formula & symmetry & theory & result \\
\hline
VNi15Ge4 & P4/mmm & DFT (r2SCAN) & number of electrons in occupied 3d states per V atom 3.9; V 3d-band center vs. E_F (occupied states) -3.12 eV; number of electrons in occupied 3d states per Ni atom 8.9; Ni 3d-band center vs. E_F (occupied states) -2.22 eV; number of electrons in occupied 4s states per Ge atom 1.5; Ge 4s-band center vs. E_F (occupied states) -10.01 eV \\
CaZnTeO5 & C2/c, #15 & DFT (r2SCAN) & number of electrons in occupied 3d states per Zn atom 9.9; Zn 3d-band center vs. VBM (occupied states) -3.94 eV; number of electrons in occupied 5s states per Te atom 0.7; Te 5s-band center vs. VBM (occupied states) -9.61 eV; number of electrons in occupied 5p states per Te atom 1.2; Te 5p-band center vs. VBM (occupied states) -5.48 eV \\
BaCuO2 (barium cuprate) & C2/m, #12 & r2SCAN+U & number of electrons in occupied 5p states per Ba atom 5.9; Ba 5p-band center vs. VBM (occupied states) -10.72 eV; number of electrons in occupied 3d states per Cu atom 9.3; Cu 3d-band center vs. VBM (occupied states) -3.53 eV; number of electrons in occupied 2p states per O atom 5.2; O 2p-band center vs. VBM (occupied states) -2.07 eV \\
ZrAgInGa & Pmmm & DFT (r2SCAN) & number of electrons in occupied 4d states per Zr atom 3.3; Zr 4d-band center vs. E_F (occupied states) -1.93 eV; number of electrons in occupied 4d states per Ag atom 9.7; Ag 4d-band center vs. E_F (occupied states) -5.18 eV; number of electrons in occupied 5s states per In atom 1.1; In 5s-band center vs. E_F (occupied states) -6.02 eV \\
La2CoGe3 & Fmmm, #69 & DFT (r2SCAN) & number of electrons in occupied 5d states per La atom 2.1; La 5d-band center vs. E_F (occupied states) -2.30 eV; number of electrons in occupied 4f states per La atom 0.2; La 4f-band center vs. E_F (occupied states) -1.59 eV; number of electrons in occupied 3d states per Co atom 7.8; Co 3d-band center vs. E_F (occupied states) -1.95 eV \\
La3Fe2Si7 & Cmmm, #65 & DFT (r2SCAN) & number of electrons in occupied 5d states per La atom 2.5; La 5d-band center vs. E_F (occupied states) -2.96 eV; number of electrons in occupied 4f states per La atom 0.2; La 4f-band center vs. E_F (occupied states) -1.77 eV; number of electrons in occupied 3d states per Fe atom 7.0; Fe 3d-band center vs. E_F (occupied states) -2.13 eV \\
CsCo2PuCl8 & R32, #155 & r2SCAN+U & number of electrons in occupied 5p states per Cs atom 6.0; Cs 5p-band center vs. VBM (occupied states) -6.67 eV; number of electrons in occupied 3d states per Co atom 7.2; Co 3d-band center vs. VBM (occupied states) -3.41 eV; number of electrons in occupied 6d states per Pu atom 1.7; number of electrons in occupied 5f states per Pu atom 5.2 \\
La6Rh4Pd & I-42m, #121 & DFT (r2SCAN) & number of electrons in occupied 4d states per Pd atom 9.2; Pd 4d-band center vs. E_F (occupied states) -3.69 eV \\